With DFT-PBEsol, we obtain for the (101) surface of V5Cr4Ni (P4/mmm) (5.7 Å film) an E$_{vac}$ − E$_F$ of 3.86 eV.

Calculations on the (101) surface of Ta4CoP (P4/mcc) (3.8 Å film) with r2SCAN+rVV10 yield an E$_{vac}$ − E$_F$ of 4.18 eV.

With DFT (r2SCAN), we obtain for the (110) surface of CoGaGe (F-43m) (7.9 Å film) an E$_{vac}$ − E$_F$ of 4.65 eV.

With DFT (r2SCAN), we obtain for a (010)-cut slab of IrRhAl$_4$ (≈7-Å-thick layer with the outermost Al substituted by Pt, indices in the ordered crystal's lattice basis) an E$_{vac}$ − E$_F$ of 5.19 eV.